Calculations on Mn<sub>2</sub>FeCoNi<sub>2</sub> [P3m1, no. 156] (strained +1.5% in shear between [11-20] and [1-100]) with PBEsol yield a density of states within about 0.2 eV of the Fermi level of 1.453 states/eV per atom, a spin polarisation near the Fermi level of -23.43 %, a largest spin moment on one atom of 3.095 μB, an energy relative to the unstrained cell of 0.656 meV/atom and a shear stress of 1.239 GPa.
Calculations on CoAl [R-3m, no. 166] with LDA yield a density of states within about 0.2 eV of the Fermi level of 0.914 states/eV per atom, a mean Fermi velocity of 3.374 10⁵ m/s, a spin polarisation near the Fermi level of -29.14 %, a largest spin moment on one atom of 0.635 μB and an energy relative to the P213 structure of 205.1 meV/atom.
Calculations on Nb<sub>2</sub>VW [P4/mmm, no. 123] with AM05 yield a density of states within about 0.2 eV of the Fermi level of 1.205 states/eV per atom and a mean Fermi velocity of 4.777 10⁵ m/s.
Calculations on Sc<sub>4</sub>GeSe<sub>3</sub> [Cmmm, no. 65] with HSE06 yield a density of states within about 0.2 eV of the Fermi level of 0.302 states/eV per atom, a shear modulus (Hill average) of 54.65 GPa, a Young's modulus (Hill average) of 134.9 GPa, a Poisson's ratio (Hill average) of 0.234, a longitudinal speed of sound in a polycrystal of 5.632 km/s and a transverse speed of sound in a polycrystal of 3.318 km/s.